First-principles data

AgPS3 in C2/m | r2SCAN meta-GGA | electronic permittivity 5.71 | ionic permittivity 2.69 | refractive index 2.39 | birefringence 0.315 | reflectance below the gap 0.168 | electronic polarisability 16.2 Å³ per formula unit
half-Heusler ScPtSb | r2SCAN meta-GGA | static dielectric constant 18.7
AgZn2InTe4 in I-42m | r2SCAN+rVV10 | percent change of axes for 1 percent of volume (a) 0.35 | percent change of axes for 1 percent of volume (c) 0.31
ZrAl3-type Pd3In in I4/mmm | r2SCAN meta-GGA | percent change of axes for 1 percent of volume (a) 0.36 | percent change of axes for 1 percent of volume (c) 0.29
AsS2 in P21, S(2p3/2) photoemission peak | HSE06 hybrid DFT | binding energy from the valence band top 161.16 eV
BeSiAsP in I212121 | r2SCAN meta-GGA (remark: signs depend on the cell's orientation) | electrons' part of the Pockels coefficient (r63) -1.15 pm/V | electrons' part of the Pockels coefficient (r41) -1.14 pm/V | electrons' part of the Pockels coefficient (r52) -1.13 pm/V
BaGdAgS3 in Cmcm | r2SCAN+rVV10 | rms displacement at 298 K (Ag, a) 0.113 Å | rms displacement at 298 K (Ag, b) 0.116 Å | rms displacement at 298 K (Ag, c) 0.103 Å | rms displacement at 298 K (Ba, a) 0.089 Å | rms displacement at 298 K (Ba, b) 0.095 Å | rms displacement at 298 K (Ba, c) 0.140 Å
strontium gallium sulfide in Cccm, electron transport | HSE06 with spin–orbit coupling | highest power factor over relaxation time (with a coefficient of at least 100 microvolt per K, 300 K) 4.1 ×10¹⁰ W/(m K² s)
Ca2Ge7O16 in P-4b2, T = 300 K | r2SCAN meta-GGA | lattice thermal conductivity within one 100 nm grain (a) 1.6 W/(m K) | lattice thermal conductivity within one 100 nm grain (b) 1.6 W/(m K) | lattice thermal conductivity within one 100 nm grain (c) 3.7 W/(m K)
Hf3ZrO8 in P-1 | r2SCAN meta-GGA | rms displacement along one axis at 0 K (Hf) 0.026 Å | rms displacement along one axis at 0 K (Zr) 0.031 Å | rms displacement along one axis at 0 K (O) 0.052 Å
Mo6AlGe in Pm-3 | r2SCAN meta-GGA | plasma energy 5.1 eV | root mean square Fermi speed 0.53 ×10⁶ m/s | states of both spins at Fermi level 0.52 per eV per atom | electron phonon coupling lambda 0.48 | transport electron phonon coupling 0.47 | phonon energy below which half of the transport coupling lies 23 meV
corundum-type Mg4Ta2O9, Mg(2p3/2) photoemission peak | HSE06 hybrid DFT | binding energy from the valence band top 46.64 eV
calcium metagermanate in C2/c, p-type carriers | r2SCAN with spin–orbit coupling | Seebeck coefficient at 300 K (doping 1e+18 per cm³) 675 μV/K | Seebeck coefficient at 300 K (doping 1e+19 per cm³) 478 μV/K | Seebeck coefficient at 300 K (doping 1e+20 per cm³) 285 μV/K | Seebeck coefficient at 300 K (doping 1e+21 per cm³) 124 μV/K
GaH2(BH4) in C2/c, electrons | HSE06 with spin–orbit coupling | highest power factor over relaxation time (300 K) 9.5 ×10¹⁰ W/(m K² s) | highest power factor over relaxation time (600 K) 23 ×10¹⁰ W/(m K² s) | highest power factor over relaxation time (900 K) 30 ×10¹⁰ W/(m K² s)
Sb16Se21S3 in P-1 | r2SCAN with spin–orbit coupling (remark: The undoped crystal's own electrons and holes change the coefficient by 10 μV/K or more up to 10¹⁸ per cm³ at 900 K, and the second set's often at heavier doping and lower temperature too. Those values hang on the gap, and on giving electrons and holes the same relaxation time. r2SCAN usually makes a gap too narrow) | undoped Seebeck coefficient (best conducting, 600 K) -790 μV/K | undoped Seebeck coefficient (best conducting, 900 K) -561 μV/K | undoped Seebeck coefficient (second, 600 K) 66 μV/K | undoped Seebeck coefficient (second, 900 K) -10 μV/K | undoped Seebeck coefficient (third, 600 K) -80 μV/K | undoped Seebeck coefficient (third, 900 K) -182 μV/K
SnSe2 in R-3m, electrons | HSE06 with spin–orbit coupling | Seebeck coefficient at 600 K (doping 1e+18 per cm³) -548 μV/K | Seebeck coefficient at 600 K (doping 1e+19 per cm³) -351 μV/K | Seebeck coefficient at 600 K (doping 1e+20 per cm³) -167 μV/K | Seebeck coefficient at 600 K (doping 1e+21 per cm³) -48 μV/K
anti-Ruddlesden-Popper Ba4Sb2O in I4/mmm | HSE06 with spin–orbit coupling | undoped Seebeck coefficient (600 K) -132 μV/K | undoped Seebeck coefficient (900 K) -141 μV/K
hafnium zirconate in P-4m2 | r2SCAN meta-GGA | mean linear thermal expansion (1000 K) 12.4 ppm/K
CaPt3O6 in Cmmm, T = 600 K | r2SCAN meta-GGA | frequency below which heat is carried (50%) 75 cm-1 | frequency below which heat is carried (90%) 184 cm-1
Dy3CuSnS7 in P63 | r2SCAN meta-GGA | largest longitudinal e 0.84 C/m² | largest longitudinal d 17.6 pC/N | largest shear d 19.2 pC/N | size of hydrostatic d 5.8 pC/N | largest longitudinal g 121 mV m/N | largest thickness coupling k2 6.4 %
ZnBe3Te4 in P-43m | HSE06 hybrid DFT | electronic permittivity 6.93 | refractive index 2.63 | birefringence 0.000 | reflectance below the gap 0.202 | electronic polarisability 30.6 Å³ per formula unit
CaCuF5 in C2/c | r2SCAN meta-GGA | vibrational free energy (50 K) 51 meV/atom | vibrational free energy (100 K) 49 meV/atom | vibrational free energy (200 K) 37 meV/atom | vibrational free energy (298 K) 15 meV/atom | vibrational free energy (600 K) -88 meV/atom | vibrational free energy (1000 K) -283 meV/atom
AgZnAlF6 in P-31c | r2SCAN meta-GGA | mean phonon frequency (Ag) 82 cm-1 | mean phonon frequency (Zn) 188 cm-1 | mean phonon frequency (Al) 452 cm-1 | mean phonon frequency (F) 315 cm-1
calcium zinc oxysulfide in Cmc21 | r2SCAN meta-GGA | electronic permittivity 4.31 | ionic permittivity 5.46 | refractive index 2.08 | birefringence 0.143 | reflectance below the gap 0.122 | electronic polarisability 8.81 Å³ per formula unit
AuTe2I in Pmma | HSE06 with spin–orbit coupling | undoped Seebeck coefficient with scattering by density of states (300 K) 40 μV/K | undoped Seebeck coefficient with scattering by density of states (600 K) 51 μV/K | undoped Seebeck coefficient with scattering by density of states (900 K) 52 μV/K
HfSi2O6 in C2/c, at 300 K | r2SCAN meta-GGA | frequency below which heat is carried (50%) 67 cm-1 | frequency below which heat is carried (90%) 246 cm-1
Ca2ZnO3 in Cmc21 | r2SCAN meta-GGA | elastic constant (C11) 147 GPa | elastic constant (C12) 116 GPa | elastic constant (C13) 63.1 GPa | elastic constant (C22) 151 GPa | elastic constant (C23) 68.8 GPa | elastic constant (C33) 136 GPa
Y3BiRu4O14 in R-3m | r2SCAN meta-GGA | mean phonon frequency (Y) 162 cm-1 | mean phonon frequency (Bi) 98 cm-1 | mean phonon frequency (Ru) 243 cm-1 | mean phonon frequency (O) 426 cm-1
Na6WP4 in P63mc | r2SCAN meta-GGA | mean phonon frequency (Na) 154 cm-1 | mean phonon frequency (W) 150 cm-1 | mean phonon frequency (P) 242 cm-1
triiron silicide in Fm-3m | r2SCAN meta-GGA | mean linear thermal expansion (100 K) 9.7 ppm/K | mean linear thermal expansion (200 K) 15.0 ppm/K | mean linear thermal expansion (300 K) 16.8 ppm/K | mean linear thermal expansion (400 K) 17.5 ppm/K | mean linear thermal expansion (500 K) 17.9 ppm/K | mean linear thermal expansion (700 K) 18.4 ppm/K; vs measured: linear thermal expansion coefficient 14.4 10⁻⁶/K (298 K)
RbEu(SO4)2 in C2/c | r2SCAN meta-GGA | rms displacement at 298 K (S, a) 0.108 Å | rms displacement at 298 K (S, b) 0.093 Å | rms displacement at 298 K (S, c) 0.098 Å | rms displacement at 298 K (O, a) 0.126 Å | rms displacement at 298 K (O, b) 0.116 Å | rms displacement at 298 K (O, c) 0.122 Å
BiMgO3 in P21/c, electron transport | HSE06 with spin–orbit coupling | Seebeck coefficient at 300 K (doping 1e+18 per cm³) -479 μV/K | Seebeck coefficient at 300 K (doping 1e+19 per cm³) -284 μV/K | Seebeck coefficient at 300 K (doping 1e+20 per cm³) -123 μV/K | Seebeck coefficient at 300 K (doping 1e+21 per cm³) -73 μV/K